S2 Se4 Sn3 (No. 156) by HSE06+D3(BJ) → calculated bandgap 1.35 eV
ordered Mg₀.₇₅Hg₀.₂₅O (No. 25) by rSCAN → calculated bandgap 0.00 eV
Cu1 La2 Pd1 (No. 38) by DFT-HSE06 → calculated bandgap 0.00 eV
As1 B1 Nb2 (No. 194) by MS-PBEl → calculated bandgap 0.00 eV
ordered Sr₂Cd₀.₅Hg₀.₅As₂ (No. 8) by DFT-HSE06 → calculated bandgap 0.86 eV
Al2 Pt1 Rh1 Ti2 (No. 187) by OFR2 → calculated bandgap 0.00 eV
As3 N1 Y4 (No. 221) by vdW-DF2 → calculated bandgap 0.00 eV
Sr2LuAgF8 (I4/mmm) by DD-RSH-CAM → calculated bandgap 9.02 eV
ordered SnS₀.₈Te₀.₂ (No. 12), using the Pb₅S₄Te cell parameters by DFT-HSE06 → calculated bandgap 0.22 eV
Pb1 Se4 Sr3 (No. 123), ε_biax = -1% in the (001) plane by DFT (LDA) → calculated bandgap 1.13 eV
aluminum antimonide (AlSb) (No. 194), ε_biax = +2% in the (0001) plane by HSEsol → calculated bandgap 0.00 eV [observed: unstrained AlSb (phase not stated): band gap = 1.6 eV (indirect, conduction minimum near X)]
Ge2 O6 Ti1 (No. 162), using the TiSn₂O₆ cell parameters by r2SCANh → calculated bandgap 2.47 eV
AuLiIn2O4 (P-6m2), at 4 GPa by DFT-HSE06 → calculated bandgap 0.96 eV
ordered Mg₀.₂Cd₀.₄Zn₀.₄O (No. 44) by WC → calculated bandgap 0.43 eV
Nb2 Ru3 Ti1 (No. 123) by MS-PBEl → calculated bandgap 0.00 eV
Al4 As1 N3 (No. 8) by DFT-HSE06 (remark: doubtful) → calculated bandgap 0.27 eV
Ag1 H6 Li1 Na1 Rh1 (No. 156) by HSE12s → calculated bandgap 3.02 eV
Ag2 Al3 Cu1 O6 (No. 12) by DFT-HSE06 → calculated bandgap 3.03 eV
Al1 Ga2 N2 P1 (No. 156) by DFT-HSE06 → calculated bandgap 0.00 eV
Mo1 N2 Zn1 (No. 194) by HSE12s → calculated bandgap 0.93 eV
Hg1 S4 Sb2 (No. 12) by GW (G₀W₀@r2SCAN) → calculated bandgap 1.82 eV
rock-salt NaCl (Fm-3m) by WC → calculated bandgap 5.03 eV [observed: band gap = 8.6 eV (298 K)]
Al1 B4 N5 (No. 82), ε_biax = +1.5% in the (001) plane by rSCAN → calculated bandgap 4.42 eV
Ca1 La1 Ni1 (No. 107) by HISS+SOC → calculated bandgap 0.00 eV